| crystal | functional | remark | result |
|---|---|---|---|
| c-BN(110) contacted by ScNiGa2 | r2SCAN | - | γ_int 3.10 J/m2 |
| amorphous Si0.6Sc0.4O1.8 on Ge | dielectric-dependent PBE0 | a learned potential made the glass; this method failed its lab check | calculated Eg (insulator) 7.853 eV |